{"compound": "β-Ca₃N₂", "system": "O dopant on a N site", "method": "HSE06", "remark": "further charges may be stable", "transition level above valence band (+1/0) [eV]": 1.70, "transition level below conduction band (+1/0) [eV]": 0.02}
{"compound": "HfSiO₄", "space_group": "I4₁/amd, tetragonal", "system": "complex of an Y dopant on a Hf site and an Y dopant on a Hf site", "method": "r²SCAN", "binding energy (positive if they attract) (Y_Hf(-1) + Y_Hf(-1) → Y_Hf–Y_Hf(-2)) [eV]": -0.35}
{"compound": "Y₃CuSnS₇", "space_group": "P6₃, hexagonal", "system": "neutral S vacancy defect, Wyckoff 6c, x = 0.08, y = 0.56, z = 0.74, sulfur-rich", "method": "r²SCAN", "unrelaxed formation energy [eV]": 2.69, "change of net moment [μB]": 0.0}
{"compound": "BaY₄Si₅O₁₇", "space_group": "P2₁/m, monoclinic", "system": "Zr dopant on an Y site, crystallographic site 4f, (x, y, z) = (0.35, 0.66, 0.02)", "method": "r2SCAN with HSE06 band edges", "zero phonon line (hole capture at charge 0) [eV]": 5.29, "relaxation energy (hole capture at charge 0) [eV]": 1.28, "mean phonon energy (hole capture at charge 0) [meV]": 75, "lower bound on the Huang Rhys factor (hole capture at charge 0)": 17.1, "classical barrier to nonradiative capture (hole capture at charge 0) [eV]": 3.16, "emission peak if radiative (hole capture at charge 0) [eV]": 4.02}